atomic N adsorbed on hydroxylated bixbyite In2O3(111), with 3.4 bridging OH per nm², θ = 0.56 nm⁻² by r²SCAN+rVV10 (remark: not checked against measurements; the gap nearly closes, so it's sensitive to the cell and method; a bond of the surface opens) => E_ad (negative values indicate attraction to the surface) -2.10 eV, adsorption energy with respect to 1/2 N2(g) 2.70 eV
LuOsB2 (space group Pnma), r2SCAN structure, axes b < a < c by HSE06 hybrid DFT => v_F (Fermi-surface average) 3.00 ×10⁵ m/s
AlF3* on γ-TiAl(110) with Al termination by optB88-vdW//rev-vdW-DF2 (remark: the same calculation in rev-vdW-DF2 missed its lab check on binding energies) => Gibbs free energy change on adsorption (harmonic) at 200 °C and 10 Pa -0.95 eV, Gibbs free energy change on adsorption (harmonic) at 300 °C and 10 Pa -0.69 eV, Gibbs free energy change on adsorption (harmonic) at 400 °C and 10 Pa -0.44 eV
(101) face of alpha-cristobalite SiO2 carrying 4.9 hydroxyls per square nanometre as single silanols, C atom (in C4H11OSi; bonded to 2 H, O and C) of the adsorbed product of the step O-H* + SiMe3(OEt) → O-SiMe2(OEt)* + CH4, θ = 0.61 nm⁻² by PBEsol ΔSCF on r²SCAN+rVV10 geometries (remark: not checked against measurements; the product may have lower forms) => core-level C 1s binding-energy shift (relative to C bonded to 2 H, O and C in gaseous SiMe3(OEt)) 0.60 eV
gas-phase dissociation Ga(acac)3 → Ga(acac)2 + acac, acac: acetylacetonato by B2GP-PLYP-D3(BJ)//ωB97X-D3(BJ) (remark: not checked against measurements) => ΔE_diss(0 K) 4.44 eV
isolated Bi atom on substrate-free 1H-MoSe2 single layer with a through-thickness Se divacancy, one Se atom missing from each face at the same lateral site by RPBE on r²SCAN+rVV10 geometries (remark: the same calculation in r2SCAN+rVV10 missed its lab check) => binding energy at the most stable site, relative to the free atom (positive = bound) 1.77 eV, E_TS (through-sheet penetration, free atom = 0) 1.00 eV, most favourable site energy, adatom on the perfect sheet taken as zero -1.81 eV, E_TS for penetration vs. adatom on the pristine sheet 0.96 eV
the gas-phase protolysis SiF4 + HI → SiF3I + HF by PBE0-D3(BJ)//ωB97X-D3(BJ) (remark: the same calculation in ωB97M-V missed its lab check on activation energies) => Δ‡H at 298 K (singlet PES, referenced to separated reactants) 161.8 kJ/mol
CH(ads) → C(ads) + H(ads) over Si-terminated NiSi2 (111) by RPBE//rev-vdW-DF2 (remark: not checked against measurements) => ΔE of reaction with adsorbates at infinite separation 0.96 eV
wurtzite BeO, Co_i by HSE06 hybrid DFT (remark: a lower state may be missing; less sure for a partly filled d or f shell; a charge may not be stable; the host's gap may be too narrow; this method missed its lab check) => (-/2-) defect level above the top of the valence band 8.62 eV, (-/2-) defect level below the bottom of the conduction band 0.94 eV, (2-/3-) defect level above the top of the valence band 8.85 eV, (2-/3-) defect level below the bottom of the conduction band 0.72 eV
an O vacancy holding two H in amorphous In-Ga-Zn oxide (In:Ga:Zn = 1:1:2), mean over sites by HISS (remark: a learned potential made the glass; not checked against measurements) => ΔE per H for filling the vacancy from H2(g), q = 0 (empty) → 0 (filled), E_F = E_CBM (negative = favorable) 0.00 eV, ΔE per H for filling the vacancy from H2(g), q = +2 (empty) → 0 (filled), E_F = E_CBM (negative = favorable) -0.63 eV
Ge–H bond cleavage in the germanium cluster model GeH(GeH3)2-H by NH2O⁻ in aqueous solution, 3 additional explicit water molecules, 1 M etchant, direct pathway without adduct formation by LC-ωPBE-D3(BJ)/SMD//B3LYP-D4 (remark: this method missed its lab check; ωB97M-V's barriers for Ge and SiGe are far above those from measured etch rates) => ΔG‡ at 25 °C (maximum rise in G from the reactants or any prior minimum) 132.2 kJ/mol, lg(k/s⁻¹) per bond from Eyring theory at 25 °C and c(etchant) = 1 mol/L -10.4
HfZrO4 (space group Pc), nearest-neighbor Si_Hf–Vac_Zr pair, polar orthorhombic phase, Hf and Zr in alternate (001) planes, charge -4, C1 symmetry, local vibrational mode: the highest of 4, mainly a stretch of O-Si by r2SCAN meta-GGA (remark: its lab check passed, but had no case like this) => Δω_harm (²⁸Si→³⁰Si at defect Si) -12.3 1/cm, harmonic isotopic shift on replacing ¹⁶O with ¹⁸O at a site 1.58 Å from the defect's Si -34.4 1/cm